We ran r²SCAN on hexagonal In3Cu2Y3 (10-10) (space group P-62m) (6.5 Å film) and found that its surface energy γ is 1.4 J/m².